a single Pt adatom at a close-packed step of W(110) was studied in r2SCAN+rVV10 (remark: the slab's magnetism may be an artefact), where its distance to the nearest W atom (at the step's foot) equals 2.53 Å, its Bader charge (at the step's foot) equals -0.94 e and its magnitude of its Hirshfeld spin moment (at the step's foot) equals 0.01 μB.